Task: estimate the HSE result for khatyrkite (Al₂Cu).
Answer: DOS near E_F (about ±0.2 eV) 0.266 states/eV per atom

Q: What does r²SCAN+D4 give for borazine (BNH₂) (at p = 0.5 GPa)?
A: The orientationally averaged effective hole mass (harmonic average) is 5.284 m0.

Q: What does GAM give for rock-salt radium oxide?
A: The isotropic Poisson ratio (VRH) is 0.277, the aggregate compressional wave velocity V_P is 3.465 km s⁻¹, the shear sound speed (polycrystalline) is 1.924 km s⁻¹ and the Θ_D (elastic) is 218.8 K.

Task: estimate the GGA-PBEsol result for MnPd₆In [P4/mmm, tetragonal].
Answer: heat of formation -0.32 eV per atom

Q: What does LAK give for Nb2Pt2GeSi [Pmc21] (remark: doubtful: it includes the strain energy of another functional's geometry)?
A: The heat of formation is -0.71 eV per atom.

Q: What does HSE give for LiAl₂IO₆ [R3, rhombohedral]?
A: The calculated minimum direct band gap is 4.576 eV.

Task: estimate the GGA-PBEsol result for Ga₄Al₂PSb₅ [R3, rhombohedral] (biaxial ε_∥ = -1.5%, (101̄0) plane).
Answer: cell volume per atom 26.7 A^3/atom

Task: estimate the PBEsol+SOC result for Ca₂MnSbO₆ [C2/m, monoclinic] ([001], [010] shear strain component = +3.6%) (remark: not the ground state).
Answer: highest spin moment of any atom 3.552 μB and magnitude of the largest atomic orbital magnetic moment 0.006 μB

Q: What does HSE give for VPtGa [Cmcm] (-1.5% uniaxial strain along [010])?
A: The cell volume per atom is 14.9 A^3/atom.

Task: estimate the rVV10 result for C6H3F3 [C2/c].
Answer: lowest optical phonon frequency at Γ (imaginary shown as negative) 24.86 cm-1

Task: estimate the r²SCAN result for Hf₃CoNi₂Si₃ [P3m1, trigonal].
Answer: cell volume per atom 16.2 A^3/atom

Q: What does GGA-PBEsol give for Ba₂HgAs₂ [Cmc2₁, orthorhombic] ((001)-plane biaxial strain: -2.4%, cell clamped out of plane) (remark: doubtful: two programs disagree under PBEsol)?
A: The E_strain is 12.37 meV per atom.

Q: What does TM give for MnPt₂Ni₃ [Pmmm, orthorhombic]?
A: The magnetic moment per atom is 0.98 μB per atom.

Q: What does MACE-MPA-0+D3(BJ) (machine-learned potential) give for Ca₂Ti₂SnO₈ [C2/m, monoclinic] (uniaxial strain ∥ [001]: +1.5%)?
A: The cell volume per atom is 13.1 A^3/atom.

Q: What does v2-sregTM give for MnPt₃Co₂ [Pmm2, orthorhombic]?
A: The magnetic moment per atom is 1.39 μB per atom.

Q: What does optB88-vdW give for Au₂Al₃Zn [Pn3̄m, cubic]?
A: The cell volume per atom is 18.6 A^3/atom.

Task: estimate the GGA-PBEsol result for Ru₂PdNiSiGe₃ [P1, triclinic] (P1 ordering, 17% unlike pairs) (remark: doubtful: a label or description may not fit the structure that was computed).
Answer: relative energy vs. Cm ordering -5.678 meV per atom

Q: What does r²SCAN+rVV10 give for Hf5Bi4 [I4/m] (+1.6% biaxial strain in the (001) plane, other dimensions held)?
A: The DOS near E_F (about ±0.2 eV) is 0.885 states/eV per atom.

Task: estimate the HSE result for Cd₂SnSe₃S [Cm, monoclinic] (uniaxial strain ∥ [001]: +2.4%).
Answer: cell volume per atom 29.8 A^3/atom

Task: estimate the optB86b-vdW result for CrTa₄NbB₆ [P2/m, monoclinic].
Answer: DOS near E_F (about ±0.4 eV) 0.306 states/eV per atom

Task: estimate the LDA result for HgSnSeTe [P6₃mc, hexagonal] (remark: doubtful: the gap is so narrow that the bands may be inverted).
Answer: average electron effective mass 0.30 m0

Task: estimate the HSEsol result for V4WC4O [R-3m].
Answer: DOS near E_F (about ±0.2 eV) 0.432 states/eV per atom

Task: estimate the WC result for TiMoCo₃Al₃ [P4̄m2, tetragonal] (remark: doubtful: it includes the strain energy of another functional's geometry).
Answer: heat of formation -0.29 eV per atom

Q: What does MACE-MPA-0 (machine-learned potential) give for CoGaAl₂ [Cmcm, orthorhombic]?
A: The Hill-averaged shear modulus G_H is 61.61 GPa, the modulus of elasticity (Hill average) is 157.8 GPa, the isotropic Poisson ratio (VRH) is 0.281, the aggregate compressional wave velocity V_P is 6.127 km s⁻¹, the shear sound speed (polycrystalline) is 3.383 km s⁻¹ and the Θ_D (elastic) is 464.8 K.